First-principles data

compound & symmetry & system & measured & method & result \\
\hline
cubic Mn3GaO6 & Ia-3, no. 206 & - & - & r2SCAN+U & mass per unit volume 5.29 g cm⁻³; ΔE vs. competing phases -6 meV/atom \\
triclinic Zr2Mo2Si & P-1, no. 2 & - & - & r2SCAN meta-GGA & formation energy per atom -0.41 eV/atom \\
ScVMoO7 & P-1 & - & - & r2SCAN+rVV10 & mean atomic volume 14.8 Å3/atom \\
monoclinic Mg3VN2Se2 & P21/m, no. 11 & - & - & r2SCAN+rVV10 & maximum local moment m_max 0.67 μB; saturation magnetization 0.00 T; abs(P(E_F)) 0.00 %; ferromagnetic stabilization energy relative to the lowest competing magnetic order -21 meV per magnetic atom \\
spinel ZnIn2O4 & Fd-3m & - & - & r2SCAN meta-GGA & compression modulus 157 GPa \\
orthorhombic Nb2V5Cu3 & Pmm2, no. 25 & - & - & r2SCAN meta-GGA & mean atomic volume 13.9 Å3/atom \\
orthorhombic Cs2NiAs2 & Pmma, no. 51 & - & - & HSE06 hybrid DFT & computed minimum direct band gap 1.80 eV; bandgap calculated with spin–orbit coupling (SOC) 1.62 eV \\
SbF3 & Ama2 & - & density 4.38 g/cm³, cohesive energy 3.66 eV per atom (heats of formation) & r2SCAN meta-GGA & mass per unit volume 4.52 g cm⁻³; ΔE vs. competing phases -81 meV/atom; cohesive energy 3.78 eV/atom \\
B1 LiCl & - & - & band gap 9.4 eV (rock salt, mostly low-temperature values) & r2SCAN0 & computed band gap 9.11 eV \\
SrO2 & P-6m2 & wavelength: 589 & - & HSE06 with independent particles, at 589 nm & index of refraction at λ = 589 nm (HSE06, if hν is below the direct bandgap) 1.68; HSE06 birefringence at 589 nm (if below the direct band gap) 0.176 \\
tetragonal Cr2TiO6 & P42/mnm, no. 136 & - & - & r2SCAN+U & mean atomic volume 9.8 Å3/atom \\
monoclinic Cr2Si5O12 & C2/m, no. 12 & - & - & r2SCAN+U & net spin moment 0.00 μB per atom \\